First-principles data

formula; symmetry; functional; remark; result; observed
Sr4CaZn; P4/mmm; PET-OMat-S (machine-learned potential); -; "C44 10.65 GPa; Hill-averaged Poisson ratio 0.249; longitudinal wave speed cL in a polycrystal 3.046 km/s; speed of sound (shear waves, polycrystal) 1.761 km/s; elastic Debye temperature θD 164.9 K"; -
Ir2Co3; I4/mmm; r2SCAN; doubtful; "C44 171.9 GPa; Hill-averaged Poisson ratio 0.309; longitudinal wave speed cL in a polycrystal 5.256 km/s; speed of sound (shear waves, polycrystal) 2.762 km/s; elastic Debye temperature θD 398.2 K"; -
Fe3B2; P4/mbm; r2SCAN; doubtful; "C44 192.1 GPa; Hill-averaged Poisson ratio 0.220; longitudinal wave speed cL in a polycrystal 7.914 km/s; speed of sound (shear waves, polycrystal) 4.743 km/s; elastic Debye temperature θD 755.4 K"; -
NaCrSe2; R3m; PBEsol; -; "C44 16.87 GPa; maximum spin magnetic moment on a single atom 2.942 μB; Hill-averaged Poisson ratio 0.290; longitudinal wave speed cL in a polycrystal 4.284 km/s; speed of sound (shear waves, polycrystal) 2.329 km/s; elastic Debye temperature θD 283.2 K"; NaCrSe2 (R-3m): ordered moment 2.3 μB (for Cr, neutron diffraction)
Ba3Nb2TiO9; P-3m1; SevenNet-l3i5 (machine-learned potential); -; "C44 82.16 GPa; highest phonon frequency at q = 0 for the cell used in the calculation 565.5 1/cm; Hill-averaged Poisson ratio 0.281; longitudinal wave speed cL in a polycrystal 6.443 km/s; speed of sound (shear waves, polycrystal) 3.556 km/s; elastic Debye temperature θD 490.1 K"; -
Cd2HgS2Te; I-4m2; PBEsol; -; "C44 20.04 GPa; Hill-averaged Poisson ratio 0.369; longitudinal wave speed cL in a polycrystal 3.449 km/s; speed of sound (shear waves, polycrystal) 1.569 km/s; elastic Debye temperature θD 173.8 K"; -
AgZnPO4; I-4; PBEsol; -; "C44 21.50 GPa; Hill-averaged Poisson ratio 0.399; longitudinal wave speed cL in a polycrystal 4.808 km/s; speed of sound (shear waves, polycrystal) 1.968 km/s; elastic Debye temperature θD 275.0 K"; -
Cs2NiBr5; I4mm; PBEsol; -; "C44 7.32 GPa; maximum spin magnetic moment on a single atom 0.644 μB; Hill-averaged Poisson ratio 0.287; longitudinal wave speed cL in a polycrystal 2.082 km/s; speed of sound (shear waves, polycrystal) 1.139 km/s; elastic Debye temperature θD 115.0 K"; -
Sc4Pd2Ag; R-3m; PET-OMat-S (machine-learned potential); -; "C44 28.80 GPa; Hill-averaged Poisson ratio 0.369; longitudinal wave speed cL in a polycrystal 4.397 km/s; speed of sound (shear waves, polycrystal) 2.001 km/s; elastic Debye temperature θD 244.7 K"; -
Sr4SnO6; R-3c; MACE-MPA-0 (machine-learned potential); -; "C44 45.61 GPa; Hill-averaged Poisson ratio 0.278; longitudinal wave speed cL in a polycrystal 5.321 km/s; speed of sound (shear waves, polycrystal) 2.950 km/s; elastic Debye temperature θD 388.2 K"; -
Na2GaAlO4; I-4; MACE-MPA-0 (machine-learned potential); -; "C44 59.13 GPa; highest phonon frequency at q = 0 for the cell used in the calculation 732.0 1/cm; Hill-averaged Poisson ratio 0.291; longitudinal wave speed cL in a polycrystal 6.101 km/s; speed of sound (shear waves, polycrystal) 3.313 km/s; elastic Debye temperature θD 465.9 K"; -
rock salt PuSe; -; rVV10; -; "C44 17.49 GPa; maximum spin magnetic moment on a single atom 5.184 μB; Hill-averaged Poisson ratio 0.271; longitudinal wave speed cL in a polycrystal 3.256 km/s; speed of sound (shear waves, polycrystal) 1.824 km/s; elastic Debye temperature θD 203.1 K"; -
HfVAu4; P4/mmm; PET-OMat-S (machine-learned potential); -; "C44 65.85 GPa; Hill-averaged Poisson ratio 0.346"; -
CdSe; P42/mnm; Stillinger-Weber (force field); -; "C44 24.73 GPa; Hill-averaged Poisson ratio 0.299"; CdSe (P63mc): Poisson's ratio 0.37
CdIn4Sb4S; R3m; PBEsol; -; "C44 17.15 GPa; Hill-averaged Poisson ratio 0.306; longitudinal wave speed cL in a polycrystal 3.555 km/s; speed of sound (shear waves, polycrystal) 1.881 km/s; elastic Debye temperature θD 195.6 K"; -
TaMo4CN4; P3m1; MACE-MPA-0 (machine-learned potential); -; "C44 123.8 GPa; Hill-averaged Poisson ratio 0.328"; -
Pt12CoNi2; I4/m; SevenNet-l3i5 (machine-learned potential); -; "C44 104.2 GPa; highest phonon frequency at q = 0 for the cell used in the calculation 215.2 1/cm; formation energy referenced to the I4/m phases of Pt4Ni and Pt4Co -0.601 meV/atom; Hill-averaged Poisson ratio 0.377; longitudinal wave speed cL in a polycrystal 4.346 km/s; speed of sound (shear waves, polycrystal) 1.929 km/s"; -
Mg6AgAl; I4/mmm; EAM (force field); doubtful: it relaxed to a cell whose proportions differ from the given one's by over 8%; "C44 24.70 GPa; Hill-averaged Poisson ratio 0.341; longitudinal wave speed cL in a polycrystal 4.817 km/s; speed of sound (shear waves, polycrystal) 2.367 km/s; elastic Debye temperature θD 285.8 K"; -
ordered Cd0.5Zn0.5Te; P3m1; Stillinger-Weber (force field); -; "C44 16.62 GPa; Hill-averaged Poisson ratio 0.315; longitudinal wave speed cL in a polycrystal 3.614 km/s; speed of sound (shear waves, polycrystal) 1.877 km/s; elastic Debye temperature θD 199.0 K"; -
Ba2Pd6GaAl; R-3; PET-OMat-S (machine-learned potential); -; "C44 11.73 GPa; Hill-averaged Poisson ratio 0.349; longitudinal wave speed cL in a polycrystal 3.247 km/s; speed of sound (shear waves, polycrystal) 1.564 km/s; elastic Debye temperature θD 186.4 K"; -
Sb2SSe2; R-3m; PET-OMat-S+D3(BJ) (machine-learned potential); -; "C44 20.86 GPa; Hill-averaged Poisson ratio 0.287"; -
Ag2CuAl2; R3m; EAM (force field); -; "C44 29.88 GPa; Hill-averaged Poisson ratio 0.355; longitudinal wave speed cL in a polycrystal 4.644 km/s; speed of sound (shear waves, polycrystal) 2.201 km/s; elastic Debye temperature θD 292.8 K"; -
MgCd2HgSe4; I-42m; SevenNet-l3i5 (machine-learned potential); -; "C44 19.96 GPa; Hill-averaged Poisson ratio 0.352"; -
VNi8; I4/mmm; MEAM (force field); -; "C44 119.9 GPa; Hill-averaged Poisson ratio 0.279; longitudinal wave speed cL in a polycrystal 6.176 km/s; speed of sound (shear waves, polycrystal) 3.419 km/s; elastic Debye temperature θD 503.6 K"; -
Ag5Cu4; I4/mmm; EAM (force field); -; "C44 55.70 GPa; Hill-averaged Poisson ratio 0.383; longitudinal wave speed cL in a polycrystal 3.969 km/s; speed of sound (shear waves, polycrystal) 1.728 km/s; elastic Debye temperature θD 235.2 K"; -
WMnNi2; I4/mmm; PET-OMat-S (machine-learned potential); -; "C44 144.0 GPa; Hill-averaged Poisson ratio 0.271; longitudinal wave speed cL in a polycrystal 5.203 km/s; speed of sound (shear waves, polycrystal) 2.914 km/s; elastic Debye temperature θD 420.1 K"; -
LiCd2GaTe4; I-42m; PBEsol; -; "C44 19.42 GPa; highest phonon frequency at q = 0 for the cell used in the calculation 315.6 1/cm; Hill-averaged Poisson ratio 0.330; longitudinal wave speed cL in a polycrystal 3.161 km/s; speed of sound (shear waves, polycrystal) 1.593 km/s; elastic Debye temperature θD 168.2 K"; -
SrMn2C2; I4/mmm; SevenNet-l3i5 (machine-learned potential); -; "C44 22.72 GPa; Hill-averaged Poisson ratio 0.308; longitudinal wave speed cL in a polycrystal 5.500 km/s; speed of sound (shear waves, polycrystal) 2.894 km/s; elastic Debye temperature θD 408.9 K"; -
AgCuAl; I4mm; MACE-MPA-0 (machine-learned potential); -; "C44 63.01 GPa; Hill-averaged Poisson ratio 0.394"; -
NiAgCu3; R3m; EAM (force field); -; "C44 26.41 GPa; Hill-averaged Poisson ratio 0.389; longitudinal wave speed cL in a polycrystal 4.141 km/s; speed of sound (shear waves, polycrystal) 1.767 km/s; elastic Debye temperature θD 252.5 K"; -
CaAuAs; P63mc; PBEsol; -; "C44 27.66 GPa; Hill-averaged Poisson ratio 0.276; longitudinal wave speed cL in a polycrystal 3.729 km/s; speed of sound (shear waves, polycrystal) 2.075 km/s; elastic Debye temperature θD 246.2 K"; -
PdAuCuSn2; P3m1; MACE-MPA-0 (machine-learned potential); -; "C44 15.30 GPa; Hill-averaged Poisson ratio 0.423; longitudinal wave speed cL in a polycrystal 3.248 km/s; speed of sound (shear waves, polycrystal) 1.189 km/s; elastic Debye temperature θD 149.7 K"; -